Computed values

formula & symmetry & system & functional & remark & result & expt. \\
\hline
O$_{8}$Si$_{3}$Sn & P3, no. 143 & - & SevenNet-0 (machine-learned potential) & - & formation energy -2.45 eV atom⁻¹ & - \\
HfMgPdPt(110) & F-43m, no. 216 & film thickness 4.6 Å & r²SCAN+SOC & - & calculated band gap 0.00 eV & - \\
BaPbOsO6 & C2 & - & SevenNet-0 (machine-learned potential) & - & cell volume per atom 17.3 Å³/atom & - \\
ScMnFe2C & P4/mmm & - & DFT-PBEsol & - & DOS within ~0.4 eV of E$_{F}$ 0.957 states/eV per atom; largest atomic spin magnetic moment 1.478 μ_B & - \\
AsMoP(110) & C2/m, no. 12 & film thickness 5.9 Å & DFT-HSE06 & - & electron work function 4.83 eV & - \\
CuMnRbSTe & C222$_{1}$, no. 20 & - & DFT-HSE06 & not the ground state & magnetic moment 1.00 μ_B/atom & - \\
BGa$_{2}$InNP$_{3}$ & P1, no. 1 & - & DFT-PBEsol & - & electron effective mass m* 0.25 m_e & - \\
Ga$_{5}$In$_{3}$P$_{8}$ & Pmm2, no. 25 & neutral P vacancy ($\mathrm{V_{P}}$) (site 4 of 6), 32 atoms per supercell & DFT-HSE06 & - & calculated widest gap in the density of states around E$_{F}$ 0.458 eV; calculated ε(lowest unoccupied) − ε(highest occupied) 0.000 eV & - \\
As$_{4}$TiZr$_{3}$ & P3m1, no. 156 & neutral As vacancy ($\mathrm{V_{As}}$) (site 2 of 4), 32 atoms per supercell & optB86b-vdW & - & DOS within ~0.4 eV of E$_{F}$ 0.492 states/eV per atom & - \\
Ca2Zn3Ge & Pmc21 & (110) surface, 7.6 Å film & DFT-r2SCAN & - & calculated band gap 0.00 eV & - \\
Al$_{3}$As$_{3}$InP & P3m1, no. 156 & - & DFT-HSE06 & - & lattice constant a 4.042 Å; c lattice constant 13.33 Å; crystal density 3.975 g/cm^3; average nearest-neighbor distance 2.468 Å; shortest interatomic distance d$_{min}$ 2.439 Å & - \\
C$_{6}$CrTa$_{3}$Ti$_{2}$ & P-1, no. 2 & N-on-C substitution ($\mathrm{N_{C}}$) (next to 2 Cr, 3 Ta and 1 Ti), 1 of 12 replaced & DFT-PBEsol & - & lattice constant a 3.088 Å; b lattice parameter 5.274 Å; c lattice constant 8.098 Å; mean distance between the dopant and its 6 nearest neighbours 2.192 Å; relative variation of the volume per atom -0.162 % & - \\
Zr4Co7Ge6 & Im-3m & In substituting for Zr, 1 in 8 & r²SCAN+SOC & - & substitution energy 2.87 eV & - \\
As$_{2}$B$_{4}$GaP$_{2}$Sb & P1, no. 1 & - & DFT-HSE06 & doubtful & electron effective mass m* 0.29 m_e & - \\
Co4W2SiGe3 & Amm2 & - & r²SCAN+rVV10 & - & cell volume per atom 12.9 Å³/atom & - \\
GaIn$_{4}$P$_{5}$(100) & I-4m2, no. 119 & film thickness 6.1 Å & DFT-r2SCAN & - & valence band maximum below the vacuum level 5.37 eV & - \\
GeSi3C3Sn & Amm2 & - & DFT-r2SCAN & - & DOS within ~0.2 eV of E$_{F}$ 0.081 states/eV per atom & - \\
MgRh$_{2}$Zn$_{2}$ & P4/mbm, no. 127 & - & DFT (LDA) & doubtful: it includes the strain energy of another functional's geometry & formation energy -0.36 eV atom⁻¹ & - \\
chalcopyrite zinc tin arsenide & - & Be-on-Zn substitution ($\mathrm{Be_{Zn}}$), 1 of 8 replaced & HSE12s & - & calculated widest gap in the density of states around E$_{F}$ 0.924 eV; calculated ε(lowest unoccupied) − ε(highest occupied) 0.924 eV & undoped ZnSnAs2 (chalcopyrite, I-42d): band gap = 0.73 eV (at Γ) \\
Cu$_{2}$I$_{3}$ & Cc, no. 9 & Zn-on-Cu substitution ($\mathrm{Zn_{Cu}}$) (site 2 of 2), 1 of 12 replaced & GFN1-xTB (tight binding) & - & DOS within ~0.4 eV of E$_{F}$ 1.558 states/eV per atom & - \\
hexagonal GST-147 & - & C-on-Ge substitution ($\mathrm{C_{Ge}}$), 1 of 4 replaced & DFT-HSE06 & doubtful: it includes the strain energy of another functional's geometry & substitution energy 4.47 eV & - \\
Ni$_{5}$Pt$_{3}$ & Cmmm, no. 65 & - & DFT-PBEsol & - & cell volume per atom 12.3 Å³/atom & - \\
AsCSb$_{2}$Zr$_{4}$ & - & (11-20) thin film, approximately 7 Å thick, with Bi on the outermost Sb sites & DFT-PBEsol & - & calculated band gap 0.00 eV & - \\
CoPtGe4 & R-3m & (11-20) surface, 4.1 Å film & BEEF-vdW & - & electron work function 4.65 eV & - \\